DFT results

1. Al-terminated NiAl(100) with subsurface interstitial C, C in its lowest-energy position at 2.15–4.3 Å depth, 1.5 atoms nm⁻²: BEEF-vdW on rescaled rev-vdW-DF2 geometries (remark: the same calculation in rev-vdW-DF2 missed its lab check on pure metals) ΔE relative to on-surface C 2.86 eV